{"formula": "pyrite-type GeN2", "case": "holes", "xc": "r2SCAN+SOC", "Seebeck coefficient at room temperature and a carrier concentration of 1e+18 cm⁻³ [μV/K]": 589, "Seebeck coefficient at room temperature and a carrier concentration of 1e+19 cm⁻³ [μV/K]": 391, "Seebeck coefficient at room temperature and a carrier concentration of 1e+20 cm⁻³ [μV/K]": 199, "Seebeck coefficient at room temperature and a carrier concentration of 1e+21 cm⁻³ [μV/K]": 55}
{"formula": "Ca2Ge3O8", "sg": "C2/m", "case": "electrons", "xc": "HSE06+SOC", "Seebeck coefficient at room temperature and a carrier concentration of 1e+18 cm⁻³ [μV/K]": -373, "Seebeck coefficient at room temperature and a carrier concentration of 1e+19 cm⁻³ [μV/K]": -185, "Seebeck coefficient at room temperature and a carrier concentration of 1e+20 cm⁻³ [μV/K]": -55}
{"formula": "Cu2ScGaO4", "sg": "P-3m1", "case": "holes", "xc": "r2SCAN+SOC", "remark": "The undoped crystal's own electrons and holes change the coefficient by 10 μV/K or more up to 10¹⁸ per cm³ at 900 K, and the second set's often at heavier doping and lower temperature too. Those values hang on the gap, and on giving electrons and holes the same relaxation time. r2SCAN usually makes a gap too narrow. HSE06 gives these bands a gap of 2.50 eV", "Seebeck coefficient at room temperature and a carrier concentration of 1e+18 cm⁻³ [μV/K]": 804, "Seebeck coefficient at room temperature and a carrier concentration of 1e+19 cm⁻³ [μV/K]": 605, "Seebeck coefficient at room temperature and a carrier concentration of 1e+20 cm⁻³ [μV/K]": 407, "Seebeck coefficient at room temperature and a carrier concentration of 1e+21 cm⁻³ [μV/K]": 210}
{"formula": "ordered BaZr0.75Ti0.25O3", "sg": "No. 107", "case": "holes", "xc": "r2SCAN+SOC", "Seebeck coefficient at room temperature and a carrier concentration of 1e+18 cm⁻³ [μV/K]": 722, "Seebeck coefficient at room temperature and a carrier concentration of 1e+19 cm⁻³ [μV/K]": 524, "Seebeck coefficient at room temperature and a carrier concentration of 1e+20 cm⁻³ [μV/K]": 331, "Seebeck coefficient at room temperature and a carrier concentration of 1e+21 cm⁻³ [μV/K]": 156}
{"formula": "cesium platinum hydride (Cs2PtH4)", "sg": "No. 136", "case": "electrons as charge carriers", "xc": "r2SCAN+SOC", "Seebeck coefficient at room temperature and a carrier concentration of 1e+18 cm⁻³ [μV/K]": -691, "Seebeck coefficient at room temperature and a carrier concentration of 1e+19 cm⁻³ [μV/K]": -493, "Seebeck coefficient at room temperature and a carrier concentration of 1e+20 cm⁻³ [μV/K]": -297, "Seebeck coefficient at room temperature and a carrier concentration of 1e+21 cm⁻³ [μV/K]": -117}
{"formula": "Ba5Nb2O9(O2)", "sg": "C2/c", "case": "holes", "xc": "HSE06+SOC", "Seebeck coefficient at room temperature and a carrier concentration of 1e+18 cm⁻³ [μV/K]": 657, "Seebeck coefficient at room temperature and a carrier concentration of 1e+19 cm⁻³ [μV/K]": 459, "Seebeck coefficient at room temperature and a carrier concentration of 1e+20 cm⁻³ [μV/K]": 261, "Seebeck coefficient at room temperature and a carrier concentration of 1e+21 cm⁻³ [μV/K]": 71}
{"formula": "ordered Mg0.5Cd0.25Zn0.25Se", "sg": "No. 121", "case": "electrons as charge carriers", "xc": "HSE06+SOC", "Seebeck coefficient at room temperature and a carrier concentration of 1e+18 cm⁻³ [μV/K]": -269, "Seebeck coefficient at room temperature and a carrier concentration of 1e+19 cm⁻³ [μV/K]": -104, "Seebeck coefficient at room temperature and a carrier concentration of 1e+20 cm⁻³ [μV/K]": -27}
{"formula": "Al2SiO", "sg": "No. 122", "case": "holes", "xc": "HSE06+SOC", "Seebeck coefficient at room temperature and a carrier concentration of 1e+18 cm⁻³ [μV/K]": 22, "Seebeck coefficient at room temperature and a carrier concentration of 1e+19 cm⁻³ [μV/K]": 27, "Seebeck coefficient at room temperature and a carrier concentration of 1e+20 cm⁻³ [μV/K]": 52, "Seebeck coefficient at room temperature and a carrier concentration of 1e+21 cm⁻³ [μV/K]": 31}
{"formula": "KErS2", "sg": "R-3m", "case": "holes", "xc": "r2SCAN+SOC", "Seebeck coefficient at room temperature and a carrier concentration of 1e+18 cm⁻³ [μV/K]": 495, "Seebeck coefficient at room temperature and a carrier concentration of 1e+19 cm⁻³ [μV/K]": 303, "Seebeck coefficient at room temperature and a carrier concentration of 1e+20 cm⁻³ [μV/K]": 151, "Seebeck coefficient at room temperature and a carrier concentration of 1e+21 cm⁻³ [μV/K]": 47}
{"formula": "C2H3AgN4", "sg": "C2/c", "case": "electrons", "xc": "HSE06+SOC", "Seebeck coefficient at room temperature and a carrier concentration of 1e+18 cm⁻³ [μV/K]": -558, "Seebeck coefficient at room temperature and a carrier concentration of 1e+19 cm⁻³ [μV/K]": -361, "Seebeck coefficient at room temperature and a carrier concentration of 1e+20 cm⁻³ [μV/K]": -175, "Seebeck coefficient at room temperature and a carrier concentration of 1e+21 cm⁻³ [μV/K]": -47}
{"formula": "CuGaCOCl4", "sg": "P-1", "case": "electrons", "xc": "r2SCAN+SOC", "Seebeck coefficient at room temperature and a carrier concentration of 1e+18 cm⁻³ [μV/K]": -656, "Seebeck coefficient at room temperature and a carrier concentration of 1e+19 cm⁻³ [μV/K]": -458, "Seebeck coefficient at room temperature and a carrier concentration of 1e+20 cm⁻³ [μV/K]": -262, "Seebeck coefficient at room temperature and a carrier concentration of 1e+21 cm⁻³ [μV/K]": -82}
{"formula": "Cu2ZnSnSe2S2", "sg": "No. 42", "case": "holes", "xc": "r2SCAN+SOC", "remark": "The undoped crystal's own electrons and holes change the coefficient by 10 μV/K or more up to 10¹⁸ per cm³ at 300 K, up to 10¹⁹ at 600 K and up to 10²⁰ at 900 K, and the second set's often at heavier doping and lower temperature too. Those values, of which some even have their sign reversed, hang on the gap, and on giving electrons and holes the same relaxation time. r2SCAN usually makes a gap too narrow. HSE06 gives these bands a gap of 0.82 eV", "Seebeck coefficient at room temperature and a carrier concentration of 1e+18 cm⁻³ [μV/K]": 278, "Seebeck coefficient at room temperature and a carrier concentration of 1e+19 cm⁻³ [μV/K]": 293, "Seebeck coefficient at room temperature and a carrier concentration of 1e+20 cm⁻³ [μV/K]": 150, "Seebeck coefficient at room temperature and a carrier concentration of 1e+21 cm⁻³ [μV/K]": 66}
{"formula": "TcO3F", "sg": "P21/c", "case": "electrons", "xc": "HSE06+SOC", "Seebeck coefficient at room temperature and a carrier concentration of 1e+18 cm⁻³ [μV/K]": -702, "Seebeck coefficient at room temperature and a carrier concentration of 1e+19 cm⁻³ [μV/K]": -504, "Seebeck coefficient at room temperature and a carrier concentration of 1e+20 cm⁻³ [μV/K]": -308, "Seebeck coefficient at room temperature and a carrier concentration of 1e+21 cm⁻³ [μV/K]": -132}
{"formula": "thallium platinum oxide (Tl2Pt2O7)", "sg": "No. 227", "case": "holes", "xc": "r2SCAN+SOC", "remark": "The undoped crystal's own electrons and holes change the coefficient by 10 μV/K or more up to 10¹⁹ per cm³ at 900 K, and the second set's often at heavier doping and lower temperature too. Those values hang on the gap, and on giving electrons and holes the same relaxation time. r2SCAN usually makes a gap too narrow. HSE06 gives these bands a gap of 1.70 eV", "Seebeck coefficient at room temperature and a carrier concentration of 1e+18 cm⁻³ [μV/K]": 538, "Seebeck coefficient at room temperature and a carrier concentration of 1e+19 cm⁻³ [μV/K]": 342, "Seebeck coefficient at room temperature and a carrier concentration of 1e+20 cm⁻³ [μV/K]": 160, "Seebeck coefficient at room temperature and a carrier concentration of 1e+21 cm⁻³ [μV/K]": 52}
{"formula": "ordered Hf0.5Ti0.5Se2", "sg": "No. 10", "case": "holes", "xc": "HSE06+SOC", "Seebeck coefficient at room temperature and a carrier concentration of 1e+18 cm⁻³ [μV/K]": 353, "Seebeck coefficient at room temperature and a carrier concentration of 1e+19 cm⁻³ [μV/K]": 178, "Seebeck coefficient at room temperature and a carrier concentration of 1e+20 cm⁻³ [μV/K]": 77, "Seebeck coefficient at room temperature and a carrier concentration of 1e+21 cm⁻³ [μV/K]": 25}
{"formula": "ordered AlSb0.75As0.25", "sg": "No. 215", "case": "holes", "xc": "r2SCAN+SOC", "remark": "The undoped crystal's own electrons and holes change the coefficient by 10 μV/K or more up to 10¹⁸ per cm³ at 900 K, and the second set's often at heavier doping and lower temperature too. Those values hang on the gap, and on giving electrons and holes the same relaxation time. r2SCAN usually makes a gap too narrow. HSE06 gives these bands a gap of 1.23 eV", "Seebeck coefficient at room temperature and a carrier concentration of 1e+18 cm⁻³ [μV/K]": 443, "Seebeck coefficient at room temperature and a carrier concentration of 1e+19 cm⁻³ [μV/K]": 250, "Seebeck coefficient at room temperature and a carrier concentration of 1e+20 cm⁻³ [μV/K]": 97, "Seebeck coefficient at room temperature and a carrier concentration of 1e+21 cm⁻³ [μV/K]": 33}
{"formula": "strontium lanthanum aluminum oxide (SrLaAlO4)", "sg": "No. 107", "case": "holes", "xc": "HSE06+SOC", "Seebeck coefficient at room temperature and a carrier concentration of 1e+18 cm⁻³ [μV/K]": 693, "Seebeck coefficient at room temperature and a carrier concentration of 1e+19 cm⁻³ [μV/K]": 495, "Seebeck coefficient at room temperature and a carrier concentration of 1e+20 cm⁻³ [μV/K]": 303, "Seebeck coefficient at room temperature and a carrier concentration of 1e+21 cm⁻³ [μV/K]": 136}
{"formula": "yttrium titanium oxide (Y4Ti3O12)", "sg": "No. 2", "case": "holes", "xc": "HSE06+SOC", "Seebeck coefficient at room temperature and a carrier concentration of 1e+18 cm⁻³ [μV/K]": 667, "Seebeck coefficient at room temperature and a carrier concentration of 1e+19 cm⁻³ [μV/K]": 468, "Seebeck coefficient at room temperature and a carrier concentration of 1e+20 cm⁻³ [μV/K]": 271, "Seebeck coefficient at room temperature and a carrier concentration of 1e+21 cm⁻³ [μV/K]": 85}
{"formula": "indium tin telluride (In2SnTe)", "sg": "No. 122", "case": "holes", "xc": "r2SCAN+SOC", "remark": "The undoped crystal's own electrons and holes change the coefficient by 10 μV/K or more up to 10¹⁹ per cm³ at 300 K, up to 10¹⁹ at 600 K and up to 10²⁰ at 900 K, and the second set's often at heavier doping and lower temperature too. Those values, of which some even have their sign reversed, hang on the gap, and on giving electrons and holes the same relaxation time. r2SCAN usually makes a gap too narrow. HSE06 gives these bands a gap of 0.19 eV", "Seebeck coefficient at room temperature and a carrier concentration of 1e+18 cm⁻³ [μV/K]": 4, "Seebeck coefficient at room temperature and a carrier concentration of 1e+19 cm⁻³ [μV/K]": 210, "Seebeck coefficient at room temperature and a carrier concentration of 1e+20 cm⁻³ [μV/K]": 97, "Seebeck coefficient at room temperature and a carrier concentration of 1e+21 cm⁻³ [μV/K]": 36}
{"formula": "indium niobium oxide (InNbO4)", "sg": "No. 12", "case": "electrons as charge carriers", "xc": "HSE06+SOC", "Seebeck coefficient at room temperature and a carrier concentration of 1e+18 cm⁻³ [μV/K]": -710, "Seebeck coefficient at room temperature and a carrier concentration of 1e+19 cm⁻³ [μV/K]": -512, "Seebeck coefficient at room temperature and a carrier concentration of 1e+20 cm⁻³ [μV/K]": -315, "Seebeck coefficient at room temperature and a carrier concentration of 1e+21 cm⁻³ [μV/K]": -127}
{"formula": "BaMgPF", "sg": "No. 129", "case": "electrons as charge carriers", "xc": "HSE06+SOC", "Seebeck coefficient at room temperature and a carrier concentration of 1e+18 cm⁻³ [μV/K]": -412, "Seebeck coefficient at room temperature and a carrier concentration of 1e+19 cm⁻³ [μV/K]": -221, "Seebeck coefficient at room temperature and a carrier concentration of 1e+20 cm⁻³ [μV/K]": -76}
{"formula": "AgTaTeO6", "sg": "No. 163", "case": "electrons as charge carriers", "xc": "HSE06+SOC", "Seebeck coefficient at room temperature and a carrier concentration of 1e+18 cm⁻³ [μV/K]": -538, "Seebeck coefficient at room temperature and a carrier concentration of 1e+19 cm⁻³ [μV/K]": -342, "Seebeck coefficient at room temperature and a carrier concentration of 1e+20 cm⁻³ [μV/K]": -160, "Seebeck coefficient at room temperature and a carrier concentration of 1e+21 cm⁻³ [μV/K]": -26}
{"formula": "lanthanum tungsten nitride (La3WN5)", "sg": "No. 140", "case": "electrons as charge carriers", "xc": "r2SCAN+SOC", "remark": "The undoped crystal's own electrons and holes change the coefficient by 10 μV/K or more up to 10¹⁹ per cm³ at 900 K, and the second set's often at heavier doping and lower temperature too. Those values hang on the gap, and on giving electrons and holes the same relaxation time. r2SCAN usually makes a gap too narrow. HSE06 gives these bands a gap of 1.57 eV", "Seebeck coefficient at room temperature and a carrier concentration of 1e+18 cm⁻³ [μV/K]": -645, "Seebeck coefficient at room temperature and a carrier concentration of 1e+19 cm⁻³ [μV/K]": -447, "Seebeck coefficient at room temperature and a carrier concentration of 1e+20 cm⁻³ [μV/K]": -257, "Seebeck coefficient at room temperature and a carrier concentration of 1e+21 cm⁻³ [μV/K]": -98}
{"formula": "SrCa4O5", "sg": "C2/m", "case": "electrons", "xc": "r2SCAN+SOC", "Seebeck coefficient at room temperature and a carrier concentration of 1e+18 cm⁻³ [μV/K]": -528, "Seebeck coefficient at room temperature and a carrier concentration of 1e+19 cm⁻³ [μV/K]": -332, "Seebeck coefficient at room temperature and a carrier concentration of 1e+20 cm⁻³ [μV/K]": -150, "Seebeck coefficient at room temperature and a carrier concentration of 1e+21 cm⁻³ [μV/K]": -41}